Computed values

compound, space group, case, functional, remark, result
HfO₂ in the amorphous state, -, "one triplet O2 molecule, at one cell's bottleneck, in a ring of 4 Hf and 4 O atoms, centred 1.77 Å from the nearest atom of the undisturbed glass, closest contact O to O 2.09 Å, at the transition state", r²SCAN+rVV10, "a learned potential made the glass; the search can miss sites where the gas takes an electron or reacts; for the intact gas, which may also react with the glass; the gas is partly an ion, which semilocal DFT favours; some of the gas's spin passes to the glass; a lower path may be missing", total Bader charge of the molecule -0.73 e; proportion of the isolated molecule's spin that remains localised on it 0.57; separation of the bonded atoms in the molecule 1.370 Å; maximum atomic displacement of the glass 0.80 Å; distortion energy of the glass matrix 2.39 eV
titanium, P6₃/mmc, "potassium diffusion via vacancies, on Ti's site, paired with a vacancy of Ti", r2SCAN meta-GGA, this method missed its lab check on differences between solutes; a structure wasn't relaxed in its final electronic state, Q with thermal equilibrium vacancies 2.42 eV; activation energy of diffusion at a fixed vacancy concentration 0.08 eV
HCHO* → HCO* + H* on Ru(0001) precovered with 0.6 cymene nm⁻², -, "1.59 nm² cell, cymene: p-cymene", RPBE//rev-vdW-DF2, the clean surface's cell may differ in width, "TS energy shift, covered minus clean surface, gas-referenced 0.04 eV"
bare monoclinic ZrO₂(1̄11) substrate, -, "ordered monolayer of the alcohol C4H10O (R-OH → RO* + H*, R = butyl, H* on a surface anion)", BEEF-vdW on rev-vdW-DF2 geometries, "this kind of calculation missed its lab check; at one density or more, protons moved, so the layer isn't quite the equation's product", "surface coverage giving the lowest energy per molecule, out of 2.25 and 4.51 2.25 molecules/nm²"
a bilayer of GaSe-type GaInTe2 (Te-Ga-In-Te from the bottom) on GaSe-type GaInTe2 (Te-In-Ga-Te from the bottom) in AbbA BccB stacking, -, "sites lettered from the bottom, anions in capitals", HSE06 on r²SCAN+rVV10 geometries, not checked against measurements, change in average atomic-site electrostatic potential from the bottom layer to the top layer -44.3 mV
"GaN(0001) with OH on three of every four top Ga atoms and H₂O on the fourth, with adsorbed B₂H₆", -, "coverage 0.95 per nm², intact", r²SCAN+rVV10, "not checked against measurements; the slab has an unscreened polarization field; the surface is metastable, as it has a lower form; at best metastable, as a reacted form is lower in r2SCAN+rVV10", "energy of adsorption, negative when adsorption is favorable -0.31 eV"
atomic O adsorbed on Si-terminated NbSi2(10-12) precovered with 11.7 O per nm², -, 1.53 nm² cell, r²SCAN+rVV10//rev-vdW-DF2, the same calculation in rev-vdW-DF2 missed its lab check on clean surfaces; the surface itself rearranges; the layer has a lower arrangement that the search missed; may include a further rebuilding of the surface, "E_f (vs. H₂O(g), H₂(g)) -1.66 eV; change in adsorption energy relative to the clean surface (positive = weaker binding) -0.19 eV"
N_Si + H near the Si₃N₄/Si(001) interface, -, 2.1 Å into the Si from interface 1, HSE06 hybrid DFT, one site in one model; this method missed its lab check, "isotropic part of the 29Si hyperfine tensor at the atom with the largest spin, charge state +1 -325.3 MHz"
rutile GeO₂ (P42/mnm) with a 4.17% Sn fraction on the Ge sublattice (1.5×10²¹ cm⁻³), -, "periodic array of neutral dopants, at the undoped r2SCAN lattice, no spin-orbit coupling", r2SCAN meta-GGA, not checked against measurements, ratio of free-carrier concentration in the host bands to dopant concentration 0.00
in-plane diffusion of Si in the Σ = 7 (321)[1̄11] symmetric tilt grain boundary of Ir (fcc), -, -, DFT (PBEsol), the same calculation in r2SCAN missed its lab check, migration energy of the Si–vacancy pair on Ir sites along [1̄11] 1.24 eV; migration energy of the Si–vacancy pair on Ir sites along [14̄5] 1.40 eV; diffusion barrier of the Si interstitial or interstitialcy along [1̄11] 2.51 eV; diffusion barrier of the Si interstitial or interstitialcy along [14̄5] 2.89 eV
(001)-oriented polar orthorhombic Hf₀.₅Zr₀.₅O₂ (space group Pca2_1) between short-circuited nitrogen-terminated HfN(111) electrodes, -, "8 cation planes thick, ordered alloy, rock-salt HfN strained to fit the film, abrupt single-domain model, polarization counted from cubic fluorite", r²SCAN+rVV10, not checked against measurements, average out-of-plane polar displacement of cations relative to anions in the bulk 0.29 Å
substitutional nickel impurity at the Σ5 (210)[001] symmetric tilt grain boundary in face-centered cubic copper, -, "one Ni atom per 0.14 nm² of boundary, pulled along its normal at 0 K with the lateral lattice held, 30-site bicrystal 3.6 Å across at its narrowest with boundaries 12 Å apart, strain counted from the clean bicrystal's length, tension positive", RPBE, "the boundary hardly binds this guest, so it's unlikely to reach this coverage", normal stress σ at a strain of 0% 0.9 GPa; normal stress σ at a strain of 3% 4.9 GPa; normal stress σ at a strain of 6% 8.1 GPa; normal stress σ at a strain of 9% 10.5 GPa; normal stress σ at a strain of 12% 12.4 GPa; normal stress σ at a strain of 15% 13.8 GPa
amorphous oxide of In and Zn in the atomic ratio 1:1, -, "O atom (bonded to 2 In and 2 Zn; 3.86 Å from the defect) at an O vacancy holding two H (charge 0; as two H on metals; the missing O was bonded to 3 In and 1 Zn; nearest metals Zn at 1.9 Å, In at 2.1 Å, In at 2.2 Å, In at 2.8 Å and In at 3.0 Å)", HSE06 on r²SCAN geometries, such values missed their lab check; a learned potential made the glass, C_Q (e²qQ/h) of ¹⁷O 4.97 MHz
gaseous CoCp(chd), -, "name: (1,3-cyclohexadiene)(cyclopentadienyl)cobalt", G0W0@ωB97X-D3(BJ)//ωB97X-D3(BJ), not checked against measurements, "binding energy of occupied level 13 counted down from the HOMO, degenerate levels counted once 13.6 eV; binding energy of occupied level 14 counted down from the HOMO, degenerate levels counted once 13.8 eV; binding energy of occupied level 15 counted down from the HOMO, degenerate levels counted once 14.2 eV; binding energy of occupied level 16 counted down from the HOMO, degenerate levels counted once 15.2 eV; binding energy of occupied level 17 counted down from the HOMO, degenerate levels counted once 16.2 eV; binding energy of occupied level 18 counted down from the HOMO, degenerate levels counted once 16.8 eV"
reaction Rh(EtCp)(cod)* → Rh(cyclo[CH2CH2CHCHCH2CHCHCH])(EtCp)* + H* on Rh(211) precovered with 11.2 H per nm², -, "1.78 nm² cell, cod: 1,5-cyclooctadiene", harmonic transition-state theory on r²SCAN+rVV10//rev-vdW-DF2, "the same calculation in rev-vdW-DF2 missed its lab check on clean surfaces' barriers; an adsorbate's ring lies on the surface, and has nearly left its metal; the barrier may be too high, as the path starts above the reactants' lowest state; the slab's lower magnetic state isn't used; may be too fast, as any rise to the separated fragments isn't counted", log10 k_fwd (s⁻¹) at 200 °C 4.5; log10 k_fwd (s⁻¹) at 300 °C 5.9; log10 k_fwd (s⁻¹) at 400 °C 7.0
zinc monoxide, -, "P_O, net spin 0 μB at charge +1 and 1 μB at charge 0", HSE06 + one-dimensional multiphonon theory, "one charge is never the lowest (negative U); a lower electronic state was found; one vibration describes it poorly; other routes probably dominate; such values missed their lab check badly, and real capture can be far faster", "σ_n (direct multiphonon, 300 K, q = +1) 4.5e-23 cm²; σ_n (direct multiphonon, 450 K, q = +1) 5.7e-21 cm²; C_n (300 K, direct multiphonon capture, defect charge q = +1 before capture) 1e-15 cm³/s; local Arrhenius activation energy of the electron-capture cross-section σ_n at about 300 K, trap charge +1 before capture 0.38 eV"
interstitial Cl in a non-crystalline In-Ga-Zn mixed oxide (In:Ga:Zn = 3:2:1 by moles of metal), -, mean over sites, r²SCAN + transition-state theory, a learned potential made the glass; not checked against measurements; a lower hop is often missed; one hop doesn't show how mobile it is, "log10 of the lowest-barrier hop rate per second, charge -1, Cl moving to another site, at 100 °C -4.5; log10 of the lowest-barrier hop rate per second, charge -1, Cl moving to another site, at 250 °C 0.4; log10 of the lowest-barrier hop rate per second, charge -1, Cl moving to another site, at 400 °C 3.1"
"SiO₂(101) (α-cristobalite, 4.9 single silanols/nm²)", -, "reaction O-GeH3* + NH3 → O-GeH2(NH2)* + H2 (co-reactant's ligand exchange; following O-H* + Ge2H6 → O-GeH3* + GeH4; the grafted Ge is bonded to one O of the surface; GeH3 = germyl), 1.63 nm² cell", HSE06-D3(BJ)//r²SCAN+rVV10 with a ωB97M-V cluster correction, not checked against measurements, adsorption energy E_ads of the reactant (negative = exothermic) -0.65 eV; energy of reaction ΔE_r (reactants and products both separated) -0.31 eV; E(adsorbed products before desorption) − E(separated reactants) -0.37 eV; desorption energy of the gas-phase product 0.06 eV
amorphous In-Zn oxide (In:Zn = 1:3), -, "O atom (bonded to 4 Zn; 3.90 Å from the defect) at an O vacancy holding one H (charge +1; as H on metal; the missing O was bonded to 1 In and 3 Zn; nearest metals In at 1.8 Å, Zn at 2.1 Å, Zn at 2.2 Å, Zn at 2.2 Å and In at 3.3 Å)", r2SCAN meta-GGA, "not checked against measurements; a learned potential made the glass; without the cell's charged background, about 0.2 eV higher per unit of positive charge; with the core hole its sign may differ", initial-state ΔBE(O 1s) vs. the O mean in the defect-free film -0.73 eV; initial-state ΔBE(O 1s) vs. the same atom without the defect -0.14 eV
antipolar Pbca-HfO₂ with 6.25% of the host cations replaced by aluminum and 6.25% by tantalum, -, "clamped to the polar phase's (001) plane at -2% biaxial strain, in its own lowest orientation, one quasi-random Hf28Al2Ta2O64 cell", r²SCAN+rVV10, -, mean q_B(Al) 2.60 e; mean q_B(Hf) 2.73 e; mean q_B(Ta) 3.04 e; mean q_B(O) -1.37 e
bilayer model 2 of a-SiO₂ on top of a-InGaZnO₄, -, "added N atom (bonded to 1 O at 1.45 Å, 1 Ga at 1.91 Å, 1 Zn at 1.96 Å and 1 In at 2.17 Å; 2.2 Å into the amorphous InGaZnO4 from the interface) at an O vacancy with added N (charge +1; 2.2 Å into the amorphous InGaZnO4 from the interface) in a stack", PBEsol ΔSCF on HSE06 geometries, atoms' shifts narrowly missed their lab check; one small model of the interface; includes a wider rearrangement of the stack; atoms move off their sites, "N 1s photoelectron binding energy E_b (from the a-InGaZnO₄ valence-band top, scale anchored to one experimental line) 397.34 eV"
hafnium zirconate, P1̄, "Pt_Zr, an ordered alloy", DD-RSH-CAM, "spin-orbit coupling matters here, and is left out; less sure for a partly filled d or f shell", transition level ε(+/0) measured from the VBM 1.63 eV; donor ionization energy (+/0) 4.90 eV; transition level ε(0/2−) measured from the VBM 3.51 eV; transition level ε(0/2−) measured down from the CBM 3.02 eV; transition level ε(2−/4−) measured from the VBM 5.40 eV; transition level ε(2−/4−) measured down from the CBM 1.13 eV
a-InGaZnO (In:Ga:Zn = 2:1:3), -, "In atom (with a share of the trapped electrons; neighbours O at 2.07, 2.24, 2.24 and 2.61 Å; nearest metal Zn at 2.80 Å; 2.66 Å from the defect) at interstitial H (charge -1; as a hydroxyl; nearest metals Zn at 2.5 Å, In at 2.7 Å, Zn at 2.7 Å, Zn at 2.8 Å and In at 3.1 Å)", r2SCAN meta-GGA, "a learned potential made the glass; metals trap two of the electrons, and in HSE06 such forms are almost never as stable as charge +1; includes a lasting rearrangement of the glass", defect-induced increase in the s-electron population of the atom's sphere 0.21
otherwise H-terminated Si(110), -, "band of the rock of SiH3 bonded to Si (mixed with the rock of SiH3 bonded to Ge; 2 modes per cell) at the reacting site after the step Si2H6(g) → SiH3* + SiH3* (at two bonded surface atoms (bare Si and bare Ge)), 1.3 nm² cell", r²SCAN+rVV10, the product may have lower forms, ω_harm (lowest mode of the band) 526 cm-1; highest harmonic frequency in the band 531 cm-1